Simulation summary

formula, case, theory, remark, Γ-valley energy relative to the conduction band minimum in the undoped host [eV], dopant-induced change in the offset of the zone-center conduction valley from the band edge [eV], energy of the Δ valley (0.81 of the way from Γ to X) above the conduction band minimum in the undoped host [eV], dopant-induced change in the offset from the band edge of the conduction valley at 0.81 of the Γ–X line [eV]
bulk Ge (Fd-3m) containing Cd_Ge defects at a site fraction of 0.781% (3.4×10²⁰ cm⁻³), "periodically repeated neutral dopants, lattice constants fixed at the undoped r2SCAN values, no SOC, L-point conduction band edge", LAK on r2SCAN geometries, not checked against measurements; its carriers are neither clearly free nor bound, 0.032, -0.005, 0.300, 0.002